{"compound": "a-SiO2 with 4.1 OH/nm²", "system": "etch step (*O)3SiF + HF(g) + NH3(g) → (*O)2SiF2 + *OH + NH3(g) (HF breaking the Si-O back bond, with NH3 as the proton's relay), initial Si site coordination: 1 F at 1.59 Å + 3 O at 1.60/1.63/1.63 Å, A_cell = 1.45 nm²", "method": "RPBE//r2SCAN+rVV10", "remark": "not checked against measurements; a proton is already shared or passed in the adsorbed state; one patch of a glass that a learned potential made; one site of one small amorphous model; the reference surface relaxed to a lower form; the surface is metastable, as it has a lower form", "total binding energy of the two co-adsorbed molecules before reaction (negative if bound) [eV]": -1.05}
{"compound": "hydroxylated m-HfO2(001) with 7.6 bridging OH/nm²", "system": "band of the antisymmetric Hf-O stretch of O bonded to three Hf (the 2nd highest in wavenumber of 3 such; one mode per cell) at the reacting site before the step O-H* + (O)2HfCl2* → (O)3HfCl* + HCl (earlier: HfCl4 binds at O-H and loses Cl as HCl, then the grafted group loses Cl as HCl to another O-H; one surface proton had also moved), simulation cell of 1.1 nm²", "method": "rev-vdW-DF2", "mean length of the bonds involved in the stretch [Å]": 2.045}
{"compound": "CH3CH2OH* → CH3CH2O* + H* on Ru(0001) precovered with 1.3 dmpd nm⁻²", "system": "1.59 nm² cell, dmpd: 2,4-dimethylpentadienyl", "method": "harmonic transition-state theory on rev-vdW-DF2", "remark": "this method missed its lab check on clean surfaces' barriers; any barrier to entering the layer is left out", "log10 of the reactive sticking coefficient at 300 °C, neglecting site blocking by the layer": -1.3}